Calculations on an unsaturated Si bond (backing atoms Ge, Ge, O) in the vicinity of the boundary between HfO2/SiO2 and Si0.75Ge0.25(001) constrained to the Si in-plane lattice parameter (0.4 Å into the Si0.75Ge0.25 from interface 4, the lower (001) face of Si0.75Ge0.25 against SiO2, total charge 0, reaction: Si• + NH3 → Si-NH2 + H) with r2SCAN+rVV10 (remark: one path at one site in one model; the bonds that change differ from those named; the released atom ends up bonded, not free; a doubtful saddle; no saddle lies above both ends; not checked against measurements) yield a TS energy referenced to the separated reactants, neutral dangling bond and gas-phase NH3 of -0.26 eV.
With r2SCAN+rVV10, we obtain for a Si dangling bond back-bonded to three Si atoms near the HfO2/Si(001) interface (0.7 Å into the Si from interface 2, the lower (001) face of Si against HfO2, total charge 0, reaction: Si• + NH3 → Si-NH2 + H) (remark: one path at one site in one model; the released atom ends up bonded, not free; more than one step, with one saddle converged; not checked against measurements) a TS energy referenced to the separated reactants, neutral dangling bond and gas-phase NH3 of 0.09 eV.
Calculations on an interfacial Si dangling bond (O₂Si back-bonds) at the Si(110)/SiO2 interface (1.4 Å into the amorphous SiO2 from interface 1, total charge 0, reaction: Si• + NH3 → Si-NH2 + H) with HISS (remark: one path at one site in one model; the released atom ends up bonded, not free; an end point may not be fully relaxed; more than one step, with one saddle converged; not checked against measurements) yield a TS energy referenced to the separated reactants, neutral dangling bond and gas-phase NH3 of 0.58 eV.